Simulation summary

| crystal | symmetry | system | method | remark | result |
|---|---|---|---|---|---|
| Ga$_{2}$SbS$_{4}$ | I4/m, tetragonal | (100) facet, 14.4 Å slab | DFT (r2SCAN) | - | E$_{vac}$ − E$_{F}$ 5.72 eV |
| GaSiTe4 | I-4 | Al substituting for Ga, 1 in 8 | hybrid DFT (HSE06) | - | substitution energy E$_{sub}$ -0.32 eV |
| iron aluminum silicide Fe$_{4}$AlSi$_{3}$ | P4/mmm, tetragonal | neutral aluminum vacancy, 32-atom host supercell | DFT (r2SCAN) | - | density of states within about 0.4 eV of the Fermi energy 0.663 states/eV per atom |
| Ta2PdSe6 | C2/m | - | r2SCAN+D3(BJ) | - | density of states within about 0.4 eV of the Fermi energy 0.156 states/eV per atom |
| SiS$_{2}$ (silicon(IV) sulfide) | P2$_{1}$/c, monoclinic | bismuth on the sulfur site (site 2 of 2), 1 in every 24 substituted | RS-DDH | - | calculated largest eigenvalue gap in the neighborhood of the Fermi level 2.164 eV; calculated electronic gap between occupied and empty levels 2.164 eV; total spin moment per cell 1 μB; largest atomic spin magnetic moment 0.411 μB |
| B20 CoSi | P213 | Be substituting for Co, 1 in 16 | DFT (PBEsol) | - | calculated electronic gap between occupied and empty levels 0.000 eV |
| Bi2Si3O9 | P63/m | Na substituting for Bi, 1 in 4 | r2SCAN+D4 | - | substitution energy E$_{sub}$ 2.64 eV |
| W4C3 | I4/mmm | P substituting for C (site 2 of 2), 1 in 15 | SG4 | doubtful: it includes the strain energy of another functional's geometry | substitution energy E$_{sub}$ 1.71 eV |
| Pb$_{4}$CdSTe$_{4}$ | R$\bar{3}$m, rhombohedral | - | DFT (r2SCAN) | - | formation energy from the elements -0.51 eV atom⁻¹ |
| RuPdAs | F-43m | - | HSEsol+SOC | - | density of states within about 0.2 eV of the Fermi energy 0.362 states/eV per atom; average band velocity magnitude at E$_{F}$ 7.800 10⁵ m/s |
| yttrium iron germanide YFeGe | I4/mmm, tetragonal | (100) facet, 4.0 Å slab | PBEsol+SOC | - | E$_{vac}$ − E$_{F}$ 3.50 eV |
| LaNi4Ge2 | I4/mcm | (101) surface, 7.8 Å film | DFT (PBEsol) | - | density of states within about 0.2 eV of the Fermi energy 0.753 states/eV per atom |
| Sr$_{2}$PdIn$_{2}$Sn$_{4}$ intermetallic | I4/mmm, tetragonal | - | DFT (r2SCAN) | - | formation energy from the elements -0.46 eV atom⁻¹ |
| TiW$_{2}$Mn intermetallic | F$\bar{4}$3m, cubic | (110) facet, 6.5 Å slab | DFT (r2SCAN) | doubtful | magnetic moment 0.59 μ_B/atom |
| lanthanum platinum antimonide LaPt$_{3}$Sb | I4mm, tetragonal | - | PET-OMat-S (machine-learned potential) | - | lowest zone-centre optic mode frequency (negative when imaginary) 64.11 cm^-1 |
| Mg$_{8}$Ag$_{2}$In intermetallic | Imm2, orthorhombic | - | MACE-MPA-0 (machine-learned potential) | - | volume per atom 21.6 Å3/atom |